Simulation summary

According to DFT (r2SCAN), Ti on Hf's site in monoclinic HfO2 in P21/c (neutral) has a distance between Ti and its 7th closest O neighbour of 2.28 Å and a k_stretch(Ti–O) for the 7th nearest O of -2.9 eV/Å².